* Ga2AlPAs2 (P3m1): GFN1-xTB (tight binding) G_VRH 31.39 GPa, Young's modulus E in the Hill approximation 80.06 GPa, single-crystal elastic constant C11 109.4 GPa, single-crystal elastic constant C12 41.30 GPa, single-crystal elastic constant C13 32.45 GPa, single-crystal elastic constant C33 103.6 GPa
* Ge3Si11 (R3m, No. 160): PET-OMat-S (machine-learned potential) G_VRH 57.30 GPa, Young's modulus E in the Hill approximation 139.1 GPa, single-crystal elastic constant C11 165.4 GPa, single-crystal elastic constant C12 43.68 GPa, single-crystal elastic constant C13 34.16 GPa, single-crystal elastic constant C33 173.8 GPa
* AuCu2Zn (P4/mmm, No. 123): PET-OMat-S (machine-learned potential) G_VRH 36.75 GPa, Young's modulus E in the Hill approximation 100.6 GPa, single-crystal elastic constant C11 158.4 GPa, single-crystal elastic constant C12 110.2 GPa, single-crystal elastic constant C13 114.3 GPa, single-crystal elastic constant C33 149.5 GPa
* W2MoB2 (P4/mbm): SevenNet-0 (machine-learned potential) G_VRH 61.01 GPa, Young's modulus E in the Hill approximation 171.3 GPa, single-crystal elastic constant C11 369.2 GPa, single-crystal elastic constant C12 284.5 GPa, single-crystal elastic constant C13 252.7 GPa, single-crystal elastic constant C33 369.6 GPa
* Al2Ba3Zn (P4/mmm, No. 123): PET-OMAD-S (machine-learned potential) G_VRH 13.23 GPa, Young's modulus E in the Hill approximation 33.69 GPa, single-crystal elastic constant C11 32.25 GPa, single-crystal elastic constant C12 19.19 GPa, single-crystal elastic constant C13 21.68 GPa, single-crystal elastic constant C33 33.93 GPa
* As4Ga7Sb3 (R3m, No. 160): PET-OMat-S+D3(BJ) (machine-learned potential) G_VRH 32.38 GPa, Young's modulus E in the Hill approximation 81.71 GPa, single-crystal elastic constant C11 104.4 GPa, single-crystal elastic constant C12 35.75 GPa, single-crystal elastic constant C13 29.56 GPa, single-crystal elastic constant C33 116.2 GPa
* AlIn6P6Sb (R3m, No. 160): MACE-MPA-0 (machine-learned potential) G_VRH 25.77 GPa, Young's modulus E in the Hill approximation 68.33 GPa, single-crystal elastic constant C11 106.5 GPa, single-crystal elastic constant C12 49.26 GPa, single-crystal elastic constant C13 40.74 GPa, single-crystal elastic constant C33 113.4 GPa
* BiCdCl6Tl (P312, No. 149): MACE-MPA-0 (machine-learned potential) G_VRH 5.39 GPa, Young's modulus E in the Hill approximation 14.35 GPa, single-crystal elastic constant C11 27.64 GPa, single-crystal elastic constant C12 14.82 GPa, single-crystal elastic constant C13 9.73 GPa, single-crystal elastic constant C33 14.08 GPa